Calculated properties

When Zn₂₀Ge₂Si₁₈AsN₃₉ [P1, No. 1] is calculated with r2SCAN, the net magnetization is 0.0 Bohr magnetons per atom.
We ran r2SCAN on double perovskite LiSr₂OsO₆(100) and found that its E_surf is 0.8 J/m^2.